- amorphous InGaZnO4 quenched at 270 K/ps, Ga atom (neighbours O at 1.84, 1.87 and 1.87 Å; nearest metal Zn at 3.16 Å; 1.81 Å from the defect) with the most spin in its sphere at an O vacancy (charge +1; the missing O was bonded to 1 In, 1 Ga and 2 Zn; nearest metals Ga at 1.8 Å, In at 2.1 Å, Zn at 2.3 Å, Zn at 2.5 Å and In at 3.6 Å): LAK on r2SCAN geometries (remark: a learned potential made the glass; this form is never the stable one in HSE06) s-orbital spin population in the atom's PAW sphere 0.073 electrons, l = 1 projected spin population in the atom's PAW augmentation sphere 0.075 electrons, d-orbital spin population in the atom's PAW sphere 0.011 electrons
- MoCo2B4 [Immm], r2SCAN structure, axes a < b < c: LAK + Boltzmann transport with a constant mean free path (remark: the same calculation in r2SCAN missed its lab check; a component's sign depends on the scattering that is assumed) ordinary low-field Hall coefficient R_H for B ∥ a at 295 K (negative for electrons) -0.974 ×10⁻¹⁰ m³/C, weak-field ordinary Hall coefficient at 295 K with the magnetic field along the b axis -2.19 ×10⁻¹⁰ m³/C, weak-field ordinary Hall constant at 295 K for a c-axis field (positive if hole-like) -0.913 ×10⁻¹⁰ m³/C, direction-averaged ordinary low-field Hall coefficient R_H at 295 K (negative for electrons) -1.36 ×10⁻¹⁰ m³/C